Computed values

1. InGaZnO4 (amorphous), O atom (bonded to 1 In, 1 Ga and 2 Zn; to 1 In, 2 Ga and 1 Zn without the defect; 2.25 Å from the defect) at an O vacancy (charge 0; the missing O was bonded to 1 In, 1 Ga and 2 Zn; nearest metals Ga at 1.7 Å, Zn at 1.8 Å, Zn at 2.3 Å, In at 2.4 Å and Zn at 3.2 Å): LAK on r2SCAN geometries (remark: such values missed their lab check; a learned potential made the glass) quadrupole coupling C_Q of ¹⁷O 3.20 MHz